At the r²SCAN level, B2LaNi2 (space group I4/mmm) shows a magnetic moment per atom of 0.00 μ_B/atom.

According to r²SCAN, InTi3N2 (space group P63/mmc) has a Wulff shape elongation of 1.19, a flatness of the minimum-surface-energy crystal shape of 1, an area fraction of the dominant facet family in the Wulff shape of 40 %, a mean surface energy of the equilibrium morphology of 1.696 J/m^2, a formation energy E_f of 5 nm NPs of -1.272 eV/atom and an equilibrium crystal shape (ECS) sphericity Ψ of 0.93.

According to r²SCAN, a (100)-oriented surface of ZrTe2 (zirconium ditelluride) (space group Fd-3m) (remark: on (100), nearest to Te) has a ΔE‡_diss from H2(g) (r²SCAN) of 1.144 eV.

According to r2SCAN+rVV10, Tl2Mo2TeO9 (space group P21/c) has a formation energy per atom of -1.67 eV/atom.

According to r²SCAN, Sr2LuNbO6 (space group P21/c) has a shear modulus G of 84 GPa and a Young's modulus E of 213 GPa.

According to r2SCAN+rVV10, B2BaO6Pb (space group R-3) has a volume of 13.6 A^3/atom.

According to r²SCAN, a (010)-oriented surface of GaLa2Te (space group Cmcm) has a work function Φ of 3.49 eV.

According to r2SCANh, AuBa16Cu15O24 (space group Cm) has a volume of 21.2 A^3/atom.